Simulation summary

When zincblende HgSe (-1.5% [111] uniaxial strain) is calculated with N12, the softest optical mode frequency at q = 0 (negative if unstable) is 117.9 cm^-1.